DFT results

formula	system	functional	remark	core-level C 1s binding-energy shift (relative to C bonded to 3 C and Hf in gaseous Hf(MeCp)2Me(OMe)) [eV]
α-cristobalite SiO2(101) with 4.9 single silanols per nm²	C atom (in C12H15HfO; bonded to 3 C and Hf; one of 2 alike) of the adsorbed product of the step O-Hf(MeCp)2(OMe)* + H2O + H2O → O-Hf(MeCp)2(OH)* + MeOH + H2O (earlier: Hf(MeCp)2Me(OMe) binds at O-H and loses Me as CH4), coverage 0.61 per nm²	HSE06 ΔSCF on r2SCAN+rVV10 geometries	not checked against measurements; the product may have lower forms	0.54